[TM] Al5NbTi6 in P2/m: DOS near E_F (about ±0.4 eV) = 0.824 states/eV per atom
[PBEsol] TlTeS in P2_1/c: DOS near E_F (about ±0.4 eV) = 0.324 states/eV per atom
[r2SCAN] Pd9Fe2Mg in I4/mmm: DOS near E_F (about ±0.4 eV) = 0.700 states/eV per atom, electron spin polarization in an energy window around E_F = -27.62 %, max. atomic spin moment m_s = 3.570 μB
[r2SCAN+SOC] Pb2AgCu3Te6 in P1: DOS near E_F (about ±0.4 eV) = 0.465 states/eV per atom
[r2SCAN] Nb3Si5C8 in P3m1, at 6 GPa: DOS near E_F (about ±0.4 eV) = 0.329 states/eV per atom
[HSE06] Co8MoNb2Ta in P3m1: DOS near E_F (about ±0.4 eV) = 0.485 states/eV per atom, electron spin polarization in an energy window around E_F = -6.05 %, max. atomic spin moment m_s = 2.223 μB
[PBEsol] Ag2GeSiTe4 in Fmm2: DOS near E_F (about ±0.4 eV) = 0.141 states/eV per atom
[WC] Pb3Au2Zn2P4 in P-3m1, +3.6% shear strain between [11-20] and [0001]: DOS near E_F (about ±0.4 eV) = 0.199 states/eV per atom
[HSE06] Sn8Au2Ag3Co in Pm: DOS near E_F (about ±0.4 eV) = 0.353 states/eV per atom
[PBEsol] CrBiTe2 in R-3m, at 3 GPa: DOS near E_F (about ±0.4 eV) = 0.488 states/eV per atom
[HSE06] Al5Mo in P321: DOS near E_F (about ±0.4 eV) = 0.187 states/eV per atom
[PBEsol] CuCo3Zr8 in C222, under biaxial strain of +1% in the (010) plane, other dimensions fixed: DOS near E_F (about ±0.4 eV) = 1.239 states/eV per atom, energy difference ΔE with respect to the unstrained lattice = 2.790 meV per atom, mean in-plane normal stress in the tension-positive convention = 2.450 GPa
[PBEsol] Sn2Ta2S6TeSe in Cm: DOS near E_F (about ±0.4 eV) = 0.313 states/eV per atom
[r2SCAN] PtFe3Zr8 in C222: DOS near E_F (about ±0.4 eV) = 0.967 states/eV per atom
[HSE06] Ni2Sc2Ge3 in Cmcm, -1.5% biaxial strain parallel to (001): DOS near E_F (about ±0.4 eV) = 0.333 states/eV per atom
[PBEsol] In4AgNi3 in P4/mmm, P4/mmm ordered phase, 33% dissimilar pairs: DOS near E_F (about ±0.4 eV) = 0.419 states/eV per atom, ΔE relative to the Im-3m configuration = -28.70 meV per atom
[BEEF-vdW] Hf3Te2Se in C2/m: DOS near E_F (about ±0.4 eV) = 0.692 states/eV per atom
[optB88-vdW] Al6Ni4PtIr in I4mm: DOS near E_F (about ±0.4 eV) = 0.435 states/eV per atom
[LDA] Bi3Sn4In4Sb in P-43m, at 2 GPa (remark: doubtful): DOS near E_F (about ±0.4 eV) = 0.312 states/eV per atom
[PBEsol] ZnCu2Mn in P4/mmm, under biaxial strain of -1.5% in the (001) plane, other dimensions fixed: DOS near E_F (about ±0.4 eV) = 0.627 states/eV per atom, max. atomic spin moment m_s = 3.030 μB, energy difference ΔE with respect to the unstrained lattice = 4.580 meV per atom, mean in-plane normal stress in the tension-positive convention = -4.037 GPa
[r2SCAN-L] niobium diselenide (NbSe2) in P6_3/mmc: DOS near E_F (about ±0.4 eV) = 0.635 states/eV per atom
[PBEsol+SOC] USSe in Pnma, [100] axis strained uniaxially by +1.5%: DOS near E_F (about ±0.4 eV) = 1.675 states/eV per atom, max. atomic spin moment m_s = 1.567 μB, maximum magnitude of the site-projected orbital moment = 2.375 μB
[LDA] Sc4CSeS2 in Fmmm: DOS near E_F (about ±0.4 eV) = 0.378 states/eV per atom
[PBEsol] La2IrO5 in I4/m, at 5 GPa: DOS near E_F (about ±0.4 eV) = 0.546 states/eV per atom
[v2-sregTM] W2Sc2BC2 in P1: DOS near E_F (about ±0.4 eV) = 0.421 states/eV per atom
[r2SCAN+D3(BJ)-ATM] Ti2TaMoC3 in P1: DOS near E_F (about ±0.4 eV) = 0.391 states/eV per atom
[optB88-vdW] Cr3Fe2O8 in R3m: DOS near E_F (about ±0.4 eV) = 0.727 states/eV per atom, electron spin polarization in an energy window around E_F = 20.90 %, max. atomic spin moment m_s = 3.666 μB
[LDA] InB2As3 in P6_3mc: DOS near E_F (about ±0.4 eV) = 0.285 states/eV per atom
[PBEsol] FeRbCl3 in Pm-3m (remark: doubtful: the average over energy may be far from the value at the Fermi level itself, and can even change the other way): DOS near E_F (about ±0.4 eV) = 0.834 states/eV per atom
[BEEF-vdW] In3Au8Ag in R3m: DOS near E_F (about ±0.4 eV) = 0.412 states/eV per atom
[r2SCAN] NiPtSi2 in Pm, under biaxial strain of +1.6% in the (001) plane, other dimensions fixed: DOS near E_F (about ±0.4 eV) = 0.275 states/eV per atom, energy difference ΔE with respect to the unstrained lattice = 8.645 meV per atom, mean in-plane normal stress in the tension-positive convention = 6.229 GPa
[HSE06] Al3Ti3CN5 in P3m1: DOS near E_F (about ±0.4 eV) = 0.137 states/eV per atom